Computed values

HSE06 gives MnZnGa4O8 [F-43m] a net magnetic moment μ of 0.36 μB/atom.